First-principles data

AlIn₂P₃ (space group Cmc2₁)
functional: DFT (r2SCAN)
volume: 23.8 Å³ per atom

Na₇O₆P (space group P2₁3)
functional: DFT (r2SCAN)
volume: 13.2 Å³ per atom

Bi₂C₆Ga₂Hf₇HgTa₂ (space group R-3m)
functional: r2SCAN+rVV10
volume: 16.5 Å³ per atom

Al₂MoSi₂Ti (space group F222)
functional: DFT (r2SCAN)
volume: 14.6 Å³ per atom

Al₆NiO₁₂Ti (space group R-3)
functional: DFT (r2SCAN)
volume: 8.9 Å³ per atom

Mg2InSbN4 (space group Pmn21)
functional: DFT (r2SCAN)
volume: 13.9 Å³ per atom

ordered Cd₀.₅Zn₀.₅GeO₃ (space group C2/c)
functional: DFT (r2SCAN)
volume: 11.9 Å³ per atom

Ba₂N₅Sb₂Zr₁₀ (space group I-4m2)
functional: DFT (r2SCAN)
volume: 20.4 Å³ per atom